Simulation summary

Sr2PbMnCl8 [P2/m]; r2SCAN+U+rVV10; distance to the next valence band of its spin 0.00 eV
MgFe2Cl8 [C2/m]; r2SCAN+U+rVV10; distance to the next valence band of its spin 0.00 eV
CuMnSbO6 [P42nm]; r2SCAN+U; distance to the next valence band of its spin 0.34 eV
Tl2ZnMnBr6 [I4]; r2SCAN+U+rVV10; distance to the next valence band of its spin 0.12 eV
Tl3Ni2PaO6 [C2/m]; r2SCAN+U; distance to the next valence band of its spin 0.00 eV
K3La2CeTe6 [C2/m]; r2SCAN+rVV10; distance to the next valence band of its spin 0.82 eV; distance to the valence top of the other spin 0.79 eV
tetragonal spinel cadmium manganite; r2SCAN+U; distance to the next valence band of its spin 0.21 eV
Tl2CuF8 [C2/m]; r2SCAN; distance to the next valence band of its spin 0.69 eV
LiIn2CrCl6 [Fm-3m]; r2SCAN+U; distance to the next valence band of its spin 0.00 eV
Mg7FeSi4O16 [P-1]; r2SCAN+U; distance to the next valence band of its spin 1.89 eV; distance to the valence top of the other spin 0.84 eV
tetragonal RbCrF3 perovskite [I4/mcm]; r2SCAN+U; distance to the next valence band of its spin 0.07 eV
LaMnO4 [I41/amd]; r2SCAN+U; distance to the next valence band of its spin 0.16 eV